DFT (LDA) run on trigonal TiSSe in P3m1, 2D sheet, 4L finished: DOS within ~0.2 eV of EF = 0.251 states/eV per atom
PBE+D3(BJ) run on HfTaSe4 in P2/m finished: DOS within ~0.2 eV of EF = 0.346 states/eV per atom
DFT (PBE) run on orthorhombic PdNiGeSi in Pmn2_1, (0 1 0) surface, 5.7 Å thick finished: DOS within ~0.2 eV of EF = 0.550 states/eV per atom
DFT (PBEsol) run on β-MoGe2 in I4/mmm finished: DOS within ~0.2 eV of EF = 0.233 states/eV per atom, avg. Fermi velocity vF = 3.982 10⁵ m/s
optB86b-vdW run on 1T-TiSe2, 2D sheet, number of layers: 1 finished: DOS within ~0.2 eV of EF = 0.308 states/eV per atom
PBE+D3(BJ) run on rhombohedral ScSbSeTe2 in R3m (remark: doubtful) finished: DOS within ~0.2 eV of EF = 0.021 states/eV per atom
DFT (PBEsol) run on triclinic ordered In0.75Ga0.25Te in P-1 finished: DOS within ~0.2 eV of EF = 0.431 states/eV per atom
DFT (PBE) run on TaW in Cmmm, (100) surface, 4.9 Å film finished: DOS within ~0.2 eV of EF = 1.338 states/eV per atom
DFT (PBE) run on trigonal CoNiAs2 in P-3m1, (11-20) surface, 7.2 Å thick finished: DOS within ~0.2 eV of EF = 0.613 states/eV per atom
PW91 run on TiWSi4 in F222 finished: DOS within ~0.2 eV of EF = 0.331 states/eV per atom
DFT (PBEsol) run on SrCu2O3 in Cmmm finished: DOS within ~0.2 eV of EF = 0.307 states/eV per atom
DFT (LDA) run on tetragonal FeTe, 2D sheet, 4L finished: DOS within ~0.2 eV of EF = 0.849 states/eV per atom, spin polarisation near the Fermi level = -6.46 %, maximum spin magnetic moment on a single atom = 1.883 μ_B
DFT (PBEsol) run on orthorhombic TiMoSi2 in Imm2, (1 0 0) surface, 4.6 Å thick finished: DOS within ~0.2 eV of EF = 0.639 states/eV per atom
DFT (PBEsol) run on MoSi2-type TaNi2, (1 1 0) surface, 4.5 Å thick finished: DOS within ~0.2 eV of EF = 0.658 states/eV per atom
rSCAN run on AlB2-type TaB2 in P6/mmm, (11-20) surface, 7.7 Å thick finished: DOS within ~0.2 eV of EF = 0.228 states/eV per atom
DFT (LDA) run on orthorhombic Cr3B4 in Immm, (1 0 0) surface, 4.4 Å thick (remark: doubtful) finished: DOS within ~0.2 eV of EF = 0.813 states/eV per atom
DFT (PBE) run on rock-salt ZrC in Fm-3m, (1 1 0) surface, 10.0 Å thick finished: DOS within ~0.2 eV of EF = 0.325 states/eV per atom
DFT (PBE) run on MoP in P-6m2, (11-20) surface, 6.4 Å film finished: DOS within ~0.2 eV of EF = 0.759 states/eV per atom
DFT (PBEsol) run on monoclinic AuSe in C2/m, (0 1 0) surface, 5.6 Å thick finished: DOS within ~0.2 eV of EF = 0.412 states/eV per atom
optB88-vdW run on monoclinic Nb2Mo3 in C2/m, (0 1 0) surface, 13.5 Å thick finished: DOS within ~0.2 eV of EF = 0.775 states/eV per atom
DFT (PBEsol) run on HfZrN2 in P-6m2, (11-20) surface, 6.3 Å film finished: DOS within ~0.2 eV of EF = 0.592 states/eV per atom
WC run on TaVC in P3m1, (11-20) surface, 4.5 Å film finished: DOS within ~0.2 eV of EF = 0.906 states/eV per atom
DFT (r2SCAN) run on trigonal CoNi2 in P-3m1, (0001) surface, 12.0 Å thick finished: DOS within ~0.2 eV of EF = 0.961 states/eV per atom, spin polarisation near the Fermi level = -69.98 %, maximum spin magnetic moment on a single atom = 1.932 μ_B
DFT (PBEsol) run on 1T-CrTe2 in P-3m1, 2D sheet, 4L finished: DOS within ~0.2 eV of EF = 0.546 states/eV per atom, spin polarisation near the Fermi level = 51.75 %, maximum spin magnetic moment on a single atom = 2.696 μ_B